{"compound": "Sr2AgCuBiAs", "space_group": "Cm", "method": "GAM", "remark": "doubtful: it includes the strain energy of another functional's geometry", "ΔH_mix relative to Sr2AgCuAs2 (P-6m2) and Sr2AgCuBi2 (P-6m2) [meV/atom]": 19.05}